Computed values

crystal & system & functional & remark & result \\
\hline
bond scission HCOOH(a) → COOH(a) + H(a) on Ru(0001) with an ethylbenzene adlayer of 1.3 molecules/nm² & 1.59 nm² cell, PhEt: ethylbenzene & optB88-vdW//rev-vdW-DF2 & the same calculation in rev-vdW-DF2 missed its lab check on clean surfaces' barriers; the clean surface's cell may differ in width & ΔETS relative to the clean surface (gas-phase reference for both) 0.09 eV \\
amorphous Ga2O3 & O atom (bonded to 3 Ga at 1.85 to 1.94 Å), undefected host, quenched structure no. 2 & r2SCAN meta-GGA & such values missed their lab check; a learned potential made the glass & electric quadrupole coupling constant C_Q of the O-17 nucleus 5.45 MHz; electric field gradient asymmetry parameter 0.33 \\
In-doped Si3Ge (P-4m2, 1.56% of Ge sites substituted, 1.9×10²⁰ cm⁻³) & ordered alloy, periodically repeated neutral dopants, lattice constants fixed at the undoped r2SCAN values, no SOC & TASK on r²SCAN geometries & not checked against measurements & number of valence-band holes per acceptor 1 \\
Cu2O(100) with 5.6 bridging OH per nm² (a model of copper's native oxide) & reaction O-H* + Ru(PhEt)(Et-chd) → O-Ru(PhEt)(Et-chd·H)* (Ru(PhEt)(Et-chd) = (1-ethyl-1,4-cyclohexadiene)(ethylbenzene)ruthenium), 1.43 nm² cell & r²SCAN+rVV10 & - & length of the H-C bond created by the reaction, measured in the product 1.10 Å; length of the Ru-O bond created by the reaction, measured in the product 2.13 Å \\
SiO2 on the (0001) and (000-1) surfaces of 4H-SiC & Si atom (bonded to 1 H at 1.70 Å and 3 C at 1.80 to 1.83 Å; bonded to the added H; 6.1 Å into the 4H-SiC from the interface at the Si face (0001) of 4H-SiC) at interstitial H (charge +1; 4.5 Å into the 4H-SiC from the interface at the Si face (0001) of 4H-SiC) in a stack & HSE06 ΔSCF & atoms' shifts narrowly missed their lab check; one small model of the interface; the frozen core made Si's shifts 12% too large in test molecules & Si 2p core-level shift relative to the same atom in the defect-free structure 1.20 eV \\
amorphous TiO2 surface bearing 4.1 OH groups per nm² & reaction O-[C6H11]* + MoO2Cl2 → O-MoOCl2(O[C6H11])* at a full inhibitor layer of 3-hexyne (bound by hexyne + H* → C6H11*; 2.7 per nm²), A = 1.46 nm², P = 10 Pa & transition-state theory on optB88-vdW//r²SCAN+rVV10 & not checked against measurements; an unconfirmed saddle; one patch of a glass that a learned potential made; with estimated vibrations & common logarithm of the forward reaction rate coefficient (per second, from the adsorbed state) at 400 °C 5.4 \\
substitutional Co on the Te site in freestanding 2H-MoTe2 monolayer & - & r²SCAN+rVV10 & not checked against measurements & formation energy when neutral (from hcp Co and solid Te) 3.25 eV \\
unsupported 3-cation-layer Hf0.5Zr0.5O2 (100) slab cleaved from the antipolar Pbca phase & hkl relative to a 10.0 Å × 5.2 Å × 5.1 Å cell, alternating Hf and Zr cation planes, unpassivated & r²SCAN+rVV10 & this method missed its lab check; it may have no barrier to the lower form; only metastable & bulk-referenced out-of-plane strain between cation planes 1 and 2 (labeled from the higher-vacuum-level side) -1.0 %; bulk-referenced out-of-plane strain between cation planes 2 and 3 (labeled from the higher-vacuum-level side) -0.5 % \\
an O vacancy in amorphous InGaZnO4 & 168-atom sample no. 7, Fermi level at the conduction band minimum, against ½O2 & r2SCAN meta-GGA & a learned potential made the glass; not checked against measurements & formation energy of the energetically most favourable site, charge +2 1.72 eV; formation energy of the energetically most favourable site, charge 0 2.66 eV \\
Si(100)-(2×1), with one NH2 and one H on each dimer, and every NH2 on the same side of the row & Cl atom (bonded to Si; Cl-Si 2.18 Å) of intact adsorbed SiH2Cl2, coverage 0.85 per nm² & HSE06 ΔSCF on r²SCAN+rVV10 geometries & not checked against measurements; at best metastable, as a reacted form is lower & ΔEB(Cl 2p3/2) relative to Si-bonded Cl in SiH2Cl2 gas -3.73 eV \\
a Si dangling bond (backed by three N) near the interface of Si3N4 on the polar faces of Al0.25Ga0.75N & 1.0 Å into the amorphous Si3N4 from interface 2, the N face, (000-1), of Al0.25Ga0.75N against Si3N4 & HSE06 hybrid DFT & one site in one model; this method missed its lab check & vertical charge transition level above the Al0.25Ga0.75N VBM (charge 0 → -1) 4.48 eV; Franck-Condon shift in the final state of the 0 → -1 charge transition 1.04 eV; vertical charge transition level above the Al0.25Ga0.75N VBM (charge -1 → 0) 2.19 eV; Franck-Condon shift in the final state of the -1 → 0 charge transition 1.25 eV; mass-weighted distortion ΔQ (0/-1) 2.3 amu^½ Å \\
amorphous Ga-Zn-O with Ga:Zn = 1:2 & Zn atom (bonded to 4 O; 2.53 Å from the defect) at an O vacancy holding two H (charge +2; as one H on metal and a hydroxyl; the missing O was bonded to 2 Ga and 1 Zn; nearest metals Ga at 1.8 Å, Ga at 1.9 Å, Zn at 2.3 Å, Zn at 2.7 Å and Zn at 3.6 Å) & r2SCAN meta-GGA & not checked against measurements; a learned potential made the glass; without the cell's charged background, about 0.2 eV higher per unit of positive charge; with the core hole its sign may differ & initial-state Zn 1s core-level shift (CLS) from the mean Zn binding energy in the defect-free film 0.10 eV; initial-state Zn 1s core-level binding energy shift relative to the same atom in the defect-free structure 0.29 eV \\
aqueous Sc(OH)F(H2O)-OSc(OH)2(H2O) + HF2⁻ reaction (Sc–O cleavage, Sc2O3 cluster model) & pathway with the entering group first bound to the metal, at 1 M etchant with 3 more explicit waters & r²SCAN-D4/SMD//B3LYP-D4 & this method missed its lab check; the change with temperature is unreliable; the metal has fewer neighbors than in many solids, so may react far more easily than its film; the metal may hold too few waters; ωB97M-V's barriers on metals are below measured ones; forms with a further bridge, which can be much lower, were left out & log10 of the reaction rate per bond in 1/s from the Eyring equation at 80 °C with 1 M etchant 5.7 \\
SiH2F2* on the Si-terminated RhSi(011) surface (MnP structure type, axes b < a < c) & - & rev-vdW-DF2 & some starts fell apart, so it may be short-lived & smallest bond length between Si of the adsorbate and Rh of the surface 2.41 Å; smallest bond length between H of the adsorbate and Rh of the surface 1.66 Å; F–Si bond length in the adsorbate 1.62 Å; longest Si–H bond in the adsorbed species 1.83 Å \\
zircon-type hafnium silicate & P_Si center, charge 0, spin 1/2, about C2 symmetry, nucleus: Hf with 8 O at 2.11 to 2.27 Å, 3.5 Å from the atom with the most spin, mean of 2 alike & DD-PBE0 on HSE06 geometries & this charge is never the stable one; the isotropic part lacks core polarization & ¹⁷⁷Hf isotropic hyperfine parameter a_iso -6.54 MHz; axial part (A∥ − A_iso)/2 of the ¹⁷⁷Hf hyperfine tensor 0.31 MHz \\
substitutional Sb on Si sites at the CoSi(001)/TiN(111) interface (B20 CoSi, Ti-terminated TiN) & substitutional on Si (1.1 Å from the interface plane, one solute per 1.15 nm²), 6:15 commensurate cells, misorientation 0°, TiN strains 1.5% and -2.4% & r2SCAN meta-GGA & not checked against measurements; an idealized interface, with no sites tried inside the TiN; the host has moments that may be an artifact; the interface was relaxed in a higher electronic state & segregation energy relative to a substitutional site in bulk CoSi (negative = favorable segregation) -0.85 eV \\
interstitial O2 molecule in 2:1:1 amorphous In-Ga-Zn oxide (ratio In:Ga:Zn) & at a site beside a void where it rests at charge 0 as a triplet O2 molecule, with O bonded to In at 2.61 Å, and O bonded to Zn at 2.30 Å, Fermi level at the conduction band minimum, against O2 gas & HSE06 (relaxed in HSE06) & a learned potential made the glass; not checked against measurements, and a related check on crystals missed; without dispersion; one site in one model & E_form, charge state 0 1.61 eV \\
HCOOH* → HCOO* + H* on Cp-precovered Rh(111) (1.9 Cp/nm²) & 1.57 nm² of surface per periodic cell & rev-vdW-DF2 & this method missed its lab check on clean surfaces' barriers; the clean surface's cell may differ in width & ΔETS relative to the clean surface (gas-phase reference for both) -0.12 eV \\
amorphous HfO2 with no terminating surface groups & reaction HfCl4 → HfCl3* + Cl* (dissociative adsorption), calculated in a cell of 1.19 square nanometers & transition-state theory on r²SCAN+rVV10 & this method missed its lab check on barriers; a lower path may exist; one patch of a glass that a learned potential made & log10 surface reaction rate constant (s⁻¹, from the adsorbed state, 100 °C) 5.8; log10 surface reaction rate constant (s⁻¹, from the adsorbed state, 200 °C) 7.2; log10 surface reaction rate constant (s⁻¹, from the adsorbed state, 300 °C) 8.1; log10 surface reaction rate constant (s⁻¹, from the adsorbed state, 400 °C) 8.8 \\
electron-impact cracking of Pt(O2CH)2 gas to Pt(O2CH)⁺ + O2CH + 2e⁻ & - & B2GP-PLYP-D3(BJ)//ωB97X-D3(BJ) & not checked against measurements & minimum energy thermochemically required for the reaction at 0 K 13.38 eV \\
pristine NiAl(110) & surface Al atom (bonded to 6 Ni and 4 Al, and to Cl of the adsorbate; 0.1 Å above the adsorbate-free surface's top heavy atom) beside intact adsorbed MoOCl4, adsorption density 1.08 nm⁻² & r²SCAN ΔSCF on r²SCAN+rVV10 geometries & its lab check passed, but had no case like this; may be in another magnetic state; its calibration, in a metal, may not carry over; at best metastable, as a reacted form is lower & binding energy Eb of the aluminum 2p3/2 level with respect to the Fermi energy after calibration to one experimental line 72.81 eV \\
amorphous In-Ga oxide (In:Ga = 3:1) & In atom (bonded to 5 O; 2.49 Å from the defect) at interstitial H (charge -1; as a hydroxyl; nearest metals In at 2.5 Å, In at 2.5 Å, In at 2.8 Å, In at 3.0 Å and In at 3.1 Å) & r2SCAN meta-GGA & such values missed their lab check, which had only other elements; a learned potential made the glass; it may ionize in a larger cell; metals trap two of the electrons, and in HSE06 such forms are almost never as stable as charge +1; includes a lasting rearrangement of the glass; the sign means little, as η is near 1 & ¹¹⁵In quadrupolar coupling constant C_Q 184 MHz; electric field gradient asymmetry parameter 0.97 \\
clean α-Al2O3(0001) surface & surface Al atom (bonded to 5 O; 1.5 Å below the adsorbate-free surface's top heavy atom) beside reacted SiMe3F (split into C2H6FSi (on Al and O) and CH3 (on Al)), adsorption density 0.73 nm⁻² & HSE06 ΔSCF on r²SCAN+rVV10 geometries & its lab check passed, but had no case like this; its calibration, in a metal, may not carry over; other products may be lower & Al 2p3/2 binding energy (referenced to the vacuum level of the adsorbate-free surface, calibrated to one measured line) 78.86 eV \\
interstitial molecular O2 in amorphous indium gallium oxide (In:Ga = 2:1) & at a site beside a void where it rests at charge 0 as a triplet O2 molecule, with O bonded to In at 2.60 Å, and O bonded to In at 2.54 Å & HSE06 (relaxed in HSE06) & a learned potential made the glass; not checked against measurements, and a related check on crystals missed; one site in one model; includes a lasting rearrangement of the glass & correlation energy U -0.13 eV \\
reaction ZrCp2* → Zr(Cp)* + (Cp)* on Si-terminated ZrSi2(021) (axes c < a < b) & - & optB88-vdW//rev-vdW-DF2 & the same calculation in rev-vdW-DF2 missed its lab check; DFT didn't follow the whole path & ETS − EIS, with the adsorbed reactant as initial state 1.24 eV \\
Dy-substituted GaN in the zinc blende structure, with a Dy cation site fraction of 33.3% & zero external stress, random alloy modelled by one Ga32Dy16N48 SQS & r²SCAN+rVV10 & - & average Bader charge of Ga 1.60 e; average Bader charge of Dy 1.87 e; average Bader charge of N -1.69 e \\
initially bare wurtzite ZnO(10-10), after adsorbing 4.5 HF per nm² & 1.34 nm² cell & RPBE//r²SCAN+rVV10 & a rebuilt layer, which a real surface needn't reach & vacuum level shift relative to the unmodified surface, referenced to the electrostatic potential deep in the slab 0.83 eV \\
pristine Mo(110) compared with an amorphous Si3N4 surface carrying 4.3 NH2 and 4.3 NH groups per nm² & initial uptake of bis(tert-butylimido)bis(dimethylamido)molybdenum after the inhibitor acetylacetone (enol) (100 Pa; a layer with a one-molecule gap in each cell wherever it stays), at 10 Pa precursor & transition-state theory on optB88-vdW//r²SCAN+rVV10 (no better than guessing on published processes) & r2SCAN+rVV10 missed its lab check on sticking probabilities; first steps on ideal surfaces, not a film's selectivity; one patch of a glass that a learned potential made; the limits are for a further step that takes 1 s or no time; the slab has a lower form; this approach missed its lab check on selectivity; uptake on Mo(110) may be too low & lower bound on log10 of the ratio of uptake rates, Mo(110) to Si3N4, at 350 °C 8.0; upper limit of log10(R_Mo(110)/R_Si3N4) for uptake at 350 °C 10.0 \\
S vacancy with added 2 F near the interface of amorphous SiO2 on monolayer MoS2 & d = 1.5 Å from interface 1 into ML MoS2 & HSE06+D3(BJ) & one site in one model; a nearby site is lower; a lower state of another sort isn't counted; this method missed its lab check & Et − EV (+2/0, ML MoS2) 0.07 eV \\
elementary step CH3OH* + * → CH2OH* + H* on Mo(321) & - & RPBE//rev-vdW-DF2 & - & ETS − EIS, with the adsorbed reactant as initial state 0.83 eV; TS energy vs. gas-phase reactant 0.38 eV \\
isolated Ar⁰–Rh⁰ atom pair & lowest-energy electronic state found & scalar-relativistic r²SCAN & - & energy separation of the two lowest-lying electronic configurations found at an internuclear distance of 2.4 Å 0.02 eV; energy separation of the two lowest-lying electronic configurations found at an internuclear distance of 2.6 Å 0.12 eV; energy separation of the two lowest-lying electronic configurations found at an internuclear distance of 2.8 Å 0.08 eV; energy separation of the two lowest-lying electronic configurations found at an internuclear distance of 3 Å 0.05 eV \\
β-Si3N4(10-10) surface bearing 4.5 NH2 and 4.5 NH per nm², with adsorbed SiH4 & intact molecule, surface coverage 0.76 nm^-2 & r²SCAN+rVV10 & - & nearest nonbonded approach of adsorbate H to surface H 2.10 Å; largest Si-H bond length change upon adsorption 0.009 Å \\